compound & system & theory & remark & result \\
\hline
iron–technetium neutral-atom pair in isolation & lowest state found, φ defined by V(r) = (Z_1Z_2e²/4πε_0r)φ(r) & scalar-relativistic r²SCAN & not checked against measurements & screening function (0.6 Å apart) 0.0368; screening function (0.7 Å apart) 0.0231; screening function (0.8 Å apart) 0.0146 \\
an isolated pair of neutral Na and Mg atoms & lowest electronic state found, the interaction energy over the bare nuclei's repulsion & scalar-relativistic r²SCAN & not checked against measurements & screening function (0.35 Å apart) 0.167; screening function (0.4 Å apart) 0.136; screening function (0.45 Å apart) 0.113; screening function (0.5 Å apart) 0.0955; screening function (0.6 Å apart) 0.0739; screening function (0.7 Å apart) 0.0574 \\
zinc–ruthenium neutral-atom pair in isolation & lowest state found, φ defined by V(r) = (Z_1Z_2e²/4πε_0r)φ(r) & scalar-relativistic r²SCAN & not checked against measurements & screening function (0.3 Å apart) 0.132; screening function (0.35 Å apart) 0.103; screening function (0.4 Å apart) 0.0818; screening function (0.45 Å apart) 0.0660; screening function (0.5 Å apart) 0.0538; screening function (0.6 Å apart) 0.0337 \\
chromium–manganese neutral-atom pair in isolation & lowest state found, φ defined by V(r) = (Z_1Z_2e²/4πε_0r)φ(r) & scalar-relativistic r²SCAN & not checked against measurements & screening function (0.5 Å apart) 0.0615; screening function (0.6 Å apart) 0.0368; screening function (0.7 Å apart) 0.0225; screening function (0.8 Å apart) 0.0142; screening function (0.9 Å apart) 0.00911; screening function (1 Å apart) 0.00576 \\
scandium–tungsten neutral-atom pair in isolation & lowest state found, φ defined by V(r) = (Z_1Z_2e²/4πε_0r)φ(r) & scalar-relativistic r²SCAN & not checked against measurements & screening function (0.7 Å apart) 0.0198; screening function (0.8 Å apart) 0.0132; screening function (0.9 Å apart) 0.00881 \\
magnesium–potassium neutral-atom pair in isolation & lowest state found, φ defined by V(r) = (Z_1Z_2e²/4πε_0r)φ(r) & scalar-relativistic r²SCAN & not checked against measurements & screening function (0.9 Å apart) 0.0277; screening function (1 Å apart) 0.0222; screening function (1.1 Å apart) 0.0173; screening function (1.2 Å apart) 0.0132; screening function (1.3 Å apart) 0.0100; screening function (1.4 Å apart) 0.00765 \\
beryllium–bismuth neutral-atom pair in isolation & lowest state found, φ defined by V(r) = (Z_1Z_2e²/4πε_0r)φ(r) & scalar-relativistic r²SCAN & not checked against measurements & screening function (0.45 Å apart) 0.0734; screening function (0.5 Å apart) 0.0611; screening function (0.6 Å apart) 0.0433; screening function (0.7 Å apart) 0.0305 \\
nickel–lanthanum neutral-atom pair in isolation & lowest state found, φ defined by V(r) = (Z_1Z_2e²/4πε_0r)φ(r) & scalar-relativistic r²SCAN & not checked against measurements; r2SCAN's free La atom has a configuration that isn't the lowest in CCSD(T) & screening function (1.6 Å apart) 0.000199; screening function (1.8 Å apart) -0.000139; screening function (2 Å apart) -0.000286 \\
helium–zirconium neutral-atom pair in isolation & lowest state found, φ defined by V(r) = (Z_1Z_2e²/4πε_0r)φ(r) & scalar-relativistic r²SCAN & not checked against measurements; r2SCAN's free Zr atom has a configuration that isn't the lowest in CCSD(T) & screening function (0.6 Å apart) 0.0645; screening function (0.7 Å apart) 0.0461; screening function (0.8 Å apart) 0.0337; screening function (0.9 Å apart) 0.0250; screening function (1 Å apart) 0.0184; screening function (1.1 Å apart) 0.0134 \\
phosphorus–gold neutral-atom pair in isolation & lowest state found, φ defined by V(r) = (Z_1Z_2e²/4πε_0r)φ(r) & scalar-relativistic r²SCAN & not checked against measurements & screening function (1.2 Å apart) 0.00348; screening function (1.3 Å apart) 0.00230; screening function (1.4 Å apart) 0.00146; screening function (1.5 Å apart) 0.000866; screening function (1.6 Å apart) 0.000439; screening function (1.8 Å apart) -6.94e-05 \\
an isolated pair of neutral Al and Ta atoms & lowest electronic state found, the interaction energy over the bare nuclei's repulsion & scalar-relativistic r²SCAN & not checked against measurements; lacks spin-orbit coupling, which matters here & screening function (0.9 Å apart) 0.0116; screening function (1 Å apart) 0.00836; screening function (1.1 Å apart) 0.00593; screening function (1.2 Å apart) 0.00419; screening function (1.3 Å apart) 0.00294; screening function (1.4 Å apart) 0.00206 \\
an isolated pair of neutral As and Pt atoms & lowest electronic state found, the interaction energy over the bare nuclei's repulsion & scalar-relativistic r²SCAN & not checked against measurements; lacks spin-orbit coupling, which matters here & screening function (1.8 Å apart) -4.39e-05; screening function (2 Å apart) -0.000185 \\
rubidium–osmium neutral-atom pair in isolation & lowest state found, φ defined by V(r) = (Z_1Z_2e²/4πε_0r)φ(r) & scalar-relativistic r²SCAN & not checked against measurements & screening function (0.35 Å apart) 0.0825; screening function (0.4 Å apart) 0.0648; screening function (0.45 Å apart) 0.0514; screening function (0.5 Å apart) 0.0406; screening function (0.6 Å apart) 0.0256; screening function (0.7 Å apart) 0.0171 \\
krypton–cesium neutral-atom pair in isolation & lowest state found, φ defined by V(r) = (Z_1Z_2e²/4πε_0r)φ(r) & scalar-relativistic r²SCAN & not checked against measurements & screening function (1.3 Å apart) 0.00426; screening function (1.4 Å apart) 0.00335; screening function (1.5 Å apart) 0.00265; screening function (1.6 Å apart) 0.00209; screening function (1.8 Å apart) 0.00129; screening function (2 Å apart) 0.000790 \\
lithium–technetium neutral-atom pair in isolation & lowest state found, φ defined by V(r) = (Z_1Z_2e²/4πε_0r)φ(r) & scalar-relativistic r²SCAN & not checked against measurements; r2SCAN's free Tc atom has a configuration that isn't the lowest in CCSD(T) & screening function (1.2 Å apart) 0.00634; screening function (1.3 Å apart) 0.00453; screening function (1.4 Å apart) 0.00325; screening function (1.5 Å apart) 0.00221; screening function (1.6 Å apart) 0.00148; screening function (1.8 Å apart) 0.000588 \\
an isolated pair of neutral Ag and Cd atoms & lowest electronic state found, the interaction energy over the bare nuclei's repulsion & scalar-relativistic r²SCAN & not checked against measurements & screening function (0.8 Å apart) 0.0154; screening function (0.9 Å apart) 0.0108; screening function (1 Å apart) 0.00778; screening function (1.1 Å apart) 0.00559; screening function (1.2 Å apart) 0.00405; screening function (1.3 Å apart) 0.00290 \\
an isolated pair of neutral O and Re atoms & lowest electronic state found, the interaction energy over the bare nuclei's repulsion & scalar-relativistic r²SCAN & not checked against measurements & screening function (0.2 Å apart) 0.217; screening function (0.25 Å apart) 0.166; screening function (0.3 Å apart) 0.129; screening function (0.35 Å apart) 0.101; screening function (0.4 Å apart) 0.0791; screening function (0.45 Å apart) 0.0632 \\
selenium–bromine neutral-atom pair in isolation & lowest state found, φ defined by V(r) = (Z_1Z_2e²/4πε_0r)φ(r) & scalar-relativistic r²SCAN & not checked against measurements & screening function (1.3 Å apart) 0.00304; screening function (1.4 Å apart) 0.00205; screening function (1.5 Å apart) 0.00131; screening function (1.6 Å apart) 0.000773; screening function (1.8 Å apart) 0.000112; screening function (2 Å apart) -0.000205 \\
cobalt–selenium neutral-atom pair in isolation & lowest state found, φ defined by V(r) = (Z_1Z_2e²/4πε_0r)φ(r) & scalar-relativistic r²SCAN & not checked against measurements & screening function (0.25 Å apart) 0.179; screening function (0.3 Å apart) 0.141; screening function (0.35 Å apart) 0.111; screening function (0.4 Å apart) 0.0859; screening function (0.45 Å apart) 0.0678; screening function (0.5 Å apart) 0.0548 \\
an isolated pair of neutral K and Ba atoms & lowest electronic state found, the interaction energy over the bare nuclei's repulsion & scalar-relativistic r²SCAN & not checked against measurements & screening function (3.25 Å apart) 3.77e-05; screening function (3.5 Å apart) 2.22e-06; screening function (3.75 Å apart) -2.26e-05 \\
scandium–rhenium neutral-atom pair in isolation & lowest state found, φ defined by V(r) = (Z_1Z_2e²/4πε_0r)φ(r) & scalar-relativistic r²SCAN & not checked against measurements & screening function (0.7 Å apart) 0.0198; screening function (0.8 Å apart) 0.0131; screening function (0.9 Å apart) 0.00864 \\
xenon–lanthanum neutral-atom pair in isolation & lowest state found, φ defined by V(r) = (Z_1Z_2e²/4πε_0r)φ(r) & scalar-relativistic r²SCAN & not checked against measurements; r2SCAN's free La atom has a configuration that isn't the lowest in CCSD(T) & screening function (3.25 Å apart) 6.18e-06; screening function (3.5 Å apart) 2.68e-07; screening function (3.75 Å apart) -1.7e-06 \\
sodium–osmium neutral-atom pair in isolation & lowest state found, φ defined by V(r) = (Z_1Z_2e²/4πε_0r)φ(r) & scalar-relativistic r²SCAN & not checked against measurements; lacks spin-orbit coupling, which matters here & screening function (1.5 Å apart) 0.00137; screening function (1.6 Å apart) 0.000999; screening function (1.8 Å apart) 0.000424; screening function (2 Å apart) 8.33e-05; screening function (2.2 Å apart) -0.000124; screening function (2.4 Å apart) -0.000245 \\
chlorine–nickel neutral-atom pair in isolation & lowest state found, φ defined by V(r) = (Z_1Z_2e²/4πε_0r)φ(r) & scalar-relativistic r²SCAN & not checked against measurements & screening function (0.5 Å apart) 0.0664; screening function (0.6 Å apart) 0.0446; screening function (0.7 Å apart) 0.0283; screening function (0.8 Å apart) 0.0182; screening function (0.9 Å apart) 0.0121; screening function (1 Å apart) 0.00822 \\